We ran harmonic transition-state theory on rev-vdW-DF2 on breakdown of CH3C already adsorbed on iridium (111) into CH3* and adsorbed C (remark: this method missed its lab check on barriers) and found that its log10 of the forward rate constant in s⁻¹ (200 °C) is -5.2, its log10 of the forward rate constant in s⁻¹ (300 °C) is -1.9, its log10 of the forward rate constant in s⁻¹ (400 °C) is 0.4 and its log10 of the backward rate constant in s⁻¹ (300 °C, per site at unit coverages) is 5.4.